Simulation summary

compound; symmetry; system; functional; ionization potential (IP) [eV]
SnGe(101̄0); No. 186; 7.5 Å layer with hydrogen surface passivation; LDA; 4.64
GaGeTe; -; nanosheet; LDA; 5.21